First-principles data

a-SiO$_{2}$ with 4.1 Si-CH$_{3}$ groups/nm², etch step (*O)2Si(CH3)2 + HF(g) → (*O)SiF(CH3)2 + *OH (HF breaking the Si-O back bond), at the Si that starts bonded to O at 1.64, O at 1.65, C at 1.84 and C at 1.85 Å, whose 1.65 Å bond breaks, 1.45 nm² cell / r²SCAN+rVV10 (remark: not checked against measurements; may include the release of crowding strain; one patch of a glass that a learned potential made; one site of one small amorphous model) / reaction energy (from the separated reactants to the product) -0.34 eV
am-InGaZnO$_{4}$, H atom (of a hydroxyl; nearest O at 0.983 and 1.71 Å; its O has Zn at 1.97 Å (which has 4 O), Zn at 2.15 Å (5 O), Ga at 2.18 Å (6 O)) at interstitial H (charge -1; as a hydroxyl; nearest metals Zn at 2.5 Å, Ga at 2.6 Å, Ga at 2.6 Å, Zn at 2.7 Å and In at 3.0 Å) / HSE06 on r²SCAN geometries (remark: such values missed their lab check, which had only other elements; a learned potential made the glass; it may ionize in a larger cell; metals trap two of the electrons, and in HSE06 such forms are almost never as stable as charge +1; includes a lasting rearrangement of the glass) / quadrupole coupling C_Q of ²H 0.231 MHz / field-gradient asymmetry η 0.02
Y2CoGa8 (P4/mmm), r2SCAN structure / LAK / ballistic conductance per area (across the (001) plane) 0.299 ×10¹⁵ S/m² / ballistic conductance per area (across the (100) plane) 0.570 ×10¹⁵ S/m² / ballistic conductance per area (across the (110) plane) 0.595 ×10¹⁵ S/m² / ballistic conductance per area (across the (101) plane) 0.549 ×10¹⁵ S/m² / ballistic conductance per area (across the (111) plane) 0.579 ×10¹⁵ S/m²
layered hexagonal (held flat) GaN with In on 16.7% of the cation sites, stress-free, one quasi-random Ga40In8N48 cell / r²SCAN+rVV10 (remark: not checked against measurements) / energy relative to the wurtzite phase 457.7 meV per formula unit
4H-SiC(0001), with one H on each top Si atom, after adsorbing 3.1 HF per nm², 0.98 nm² cell / rev-vdW-DF2//r²SCAN+rVV10 (remark: a rebuilt layer, which a real surface needn't reach; on the hexagonally stacked one of this polytype's two terraces; r2SCAN+rVV10 missed its lab check on level shifts) / shift of the vacuum level from the unmodified surface (against the potential deep in the slab) 0.10 eV
Σ33 (441)[1$\bar{1}$0] symmetric tilt grain boundary in CsCl-type RhAl / PBEsol (remark: not checked against measurements) / work of separation 3.03 J/m²
the product complex of the gas-phase ligand exchange WO2Cl2 + Si2H6 → WH(O)2Cl + SiH3SiH2Cl, singlet / ωB97M-V//ωB97X-D3(BJ) (remark: not checked against measurements) / enthalpy at 298 K relative to the separated reactants 13.6 kJ/mol
pristine Mo(110), ordered monolayer of the carboxylic acid C7H6O2 (R-COOH → RCOO* + ½ H2, R = phenyl), 4.77 molecules per nm², 2 per cell / r²SCAN+rVV10 on rev-vdW-DF2 geometries (remark: not checked against measurements) / work function of the uncoated surface 4.76 eV
C (carbon) (Fd$\bar{3}$m, no. 227), $\mathrm{O_{C}}$, neutral, 2 unpaired electrons / PBEsol (partly with r²SCAN force constants) + T-matrix and Boltzmann transport (remark: the same calculation in r2SCAN missed its lab check; leaves out scattering by the defect's spin or reorientation; from a small supercell, whose images affect the defect strongly) / lattice thermal conductivity at 300 K (1e17 defects/cm³) 2300 W/(m K) / lattice thermal conductivity at 300 K (1e18 defects/cm³) 2210 W/(m K) / lattice thermal conductivity at 300 K (1e19 defects/cm³) 1690 W/(m K) / lattice thermal conductivity at 300 K (1e20 defects/cm³) 808 W/(m K) / lattice thermal conductivity at 300 K (1e21 defects/cm³) 314 W/(m K)
reaction in which peracetic acid oxidizes the Ge–Si bond of the SiGe model cluster Ge(SiH$_{3}$)(OH)$_{2}$–SiH$_{3}$ in water, 3 further explicit waters, etchant at 1 mol/L, multistep oxidation / ωB97M-V/SMD//B3LYP-D4 (remark: this method missed its lab check; ωB97M-V's barriers for Ge and SiGe are far above those from measured etch rates) / Gibbs energy barrier at 25 °C (largest rise from the reactants or any minimum reached first) 74.3 kJ/mol / log10 of the Eyring rate per bond in s⁻¹ (25 °C, 1 mol/L of etchant) -0.2 / log10 of the second-order Eyring rate constant per bond in L mol⁻¹ s⁻¹ (25 °C, dilute limit) -0.2
slab model of the monoclinic HfO$_{2}$ (010) surface (P21/c, free-standing, 6 cation layers), at -3% biaxial strain, bare / HSE06 on r²SCAN+rVV10 geometries (remark: not checked against measurements; the k-mesh can miss a band edge) / ionisation energy (mean of both faces) 9.32 eV / electron affinity (mean of both faces) 3.82 eV / computed band gap (counting any surface states) 5.5 eV
reaction Ni(Cp)* → Ni(cyclo[CCHCHCHCH])* + H* on Ni/Si-terminated NiSi(111) / rev-vdW-DF2 (remark: this method missed its lab check; a much lower path may exist) / activation barrier from the adsorbed reactant 1.59 eV
amorphous In-Ga-Zn oxide (In:Ga:Zn = 1:4:1), Ga atom (bonded to 4 O and 1 H; to 4 O without the defect; 1.79 Å from the defect) at interstitial H (charge -1; as H on metal; nearest metals Zn at 1.6 Å, Ga at 1.8 Å, Ga at 2.7 Å, Ga at 3.4 Å and Ga at 3.4 Å) / r2SCAN (remark: not checked against measurements; a learned potential made the glass; usually not the lowest form at this charge; without the cell's charged background, about 0.2 eV higher per unit of positive charge; with the core hole its sign may differ) / initial-state Ga 1s binding-energy shift (relative to its element's mean in the defect-free film) 0.23 eV / initial-state Ga 1s binding-energy shift (relative to the same atom without the defect) -0.09 eV
adlayer of Cp on Si-terminated C54-TiSi2(111), 1.82 nm² cell / rev-vdW-DF2 / work function (3.3 per nm²) 4.22 eV / mean Bader charge per adsorbate (3.3 per nm²) -0.59 e / work function (3.9 per nm²) 4.30 eV / mean Bader charge per adsorbate (3.9 per nm²) -0.60 e / work function (4.4 per nm²) 4.47 eV / mean Bader charge per adsorbate (4.4 per nm²) -0.61 e
amorphous In-Zn-O with In:Zn = 5:1, In atom (bonded to 6 O; 3.58 Å from the defect) at an O vacancy (charge 0; the missing O was bonded to 3 In and 1 Zn; nearest metals In at 1.8 Å, Zn at 2.4 Å, In at 2.6 Å, In at 2.7 Å and In at 3.0 Å) / r2SCAN (remark: not checked against measurements; a learned potential made the glass; it may ionize in a larger cell; with the core hole its sign may differ) / initial-state In 1s binding-energy shift (relative to its element's mean in the defect-free film) 0.46 eV / initial-state In 1s binding-energy shift (relative to the same atom without the defect) 0.17 eV
2H-WS2 (P63/mmc), interstitial H next to interstitial H, 2H polytype, at the measured lattice, charge 0, C2h symmetry, local vibrational mode: the 5th highest of 5, a hindered rotation of H2, far from harmonic / r2SCAN (remark: may lie within the host's longitudinal optical band) / harmonic wavenumber 459 cm-1
reaction SiCl* + H* → HCl* + Si* on Si-terminated tetragonal MoSi2(112) precovered with 7.3 Si per nm², 1.24 nm² cell / optB88-vdW//rev-vdW-DF2 (remark: not checked against measurements; the surface itself rearranges; the layer rearranges into a lower form than its reference; the search may have missed a lower arrangement of the layer) / reaction energy (each species adsorbed separately) 1.55 eV
GaSb (gallium antimonide), $\mathrm{Cr_{i}}$, in the growth that favours it most, with chemical potentials relative to the elements of -0.08 eV for Cr / r²SCAN+rVV10 with HSE06 band edges (remark: an unsure finite-size correction; a lower state may be missing; not checked against measurements) / formation energy with Fermi level at valence band top (charge +1) 1.25 eV / formation energy with Fermi level in mid gap 1.69 eV
pristine Ru(0001), surface Ru atom (bonded to 9 Ru, and to Ge of the adsorbate; level with the adsorbate-free surface's top heavy atom; one of 3 alike) beside reacted GeCl4 (split into ClGe (on Ru) and 3 × Cl (on Ru)), coverage 0.99 per nm² / r²SCAN+rVV10 (remark: other products may be lower) / shortest bond length Ru-Ru 2.57 Å / longest bond length Ru-Ru 2.79 Å / bond length Ru-Ge (to the adsorbate) 2.43 Å
pristine Rh(111), surface Rh atom (bonded to 9 Rh, and to N of the adsorbate; 0.1 Å above the adsorbate-free surface's top heavy atom; one of 3 alike) beside intact adsorbed NO, coverage 1.01 per nm² / r²SCAN on r²SCAN+rVV10 geometries / Bader charge of Rh (ground state) 0.11 e / Bader charge of Rh (with the core hole, counting its charge) -0.01 e
elementary step Al(CH$_{3}$)$_{2}$F* + * → Al(CH$_{3}$)$_{2}$* + F* on RuAl(100) with Al termination / r²SCAN+rVV10//rev-vdW-DF2 (remark: the same calculation in rev-vdW-DF2 missed its lab check) / activation barrier from the adsorbed reactant 1.21 eV / energy of the transition state relative to the gas-phase reactant -0.97 eV
otherwise unpassivated Ge(001)-(2×1), reaction SiH3* → SiH2* + H* (decomposition of an adsorbed fragment; the group's H moves to a surface Ge atom that is bonded to its site, and its Si atom bonds to a surface Ge atom that is bonded to its site) at neighbouring atoms of two dimers in one row (Ge-SiH3 and Ge-H), 2.56 nm² cell / transition-state theory on rev-vdW-DF2//r²SCAN+rVV10 (remark: r2SCAN+rVV10 missed its lab check on barriers; a state with two lone dangling bonds may have a lower, spin-polarized form) / log10 of the rate constant of crossing the barrier in s⁻¹ (300 °C) 6.8 / log10 of the rate constant of crossing the barrier in s⁻¹ (400 °C) 7.5 / log10 of the rate constant of crossing the barrier in s⁻¹ (500 °C) 8.1
Si (silicon), $\mathrm{H_{i}}$-$\mathrm{V_{Si}}$, charge 0, spin 1/2, about Cs symmetry, nucleus: Si with 4 Si at 2.36 Å, 5.9 Å from the atom with the most spin, mean of 2 alike / HSE06 (remark: the isotropic part lacks core polarization) / principal ²⁹Si hyperfine value (smallest in size) -9.81 MHz / principal ²⁹Si hyperfine value (middle in size) -10.2 MHz / principal ²⁹Si hyperfine value (largest in size) -16.0 MHz
Al$_{2}$O$_{3}$ (amorphous, 7.2 surface OH per nm²), C atom (bonded to 2 H, N and C; one of 2 alike) of intact adsorbed SiH3(NEt2), coverage 0.90 per nm² / r²SCAN ΔSCF on r²SCAN+rVV10 geometries (remark: its lab check passed, but had no case like this; one small patch, and a learned potential made the glass; the surface is metastable, as it has a lower form) / core-level C 1s binding energy (from the vacuum level of the adsorbate-free surface, calibrated to one measured line) 291.15 eV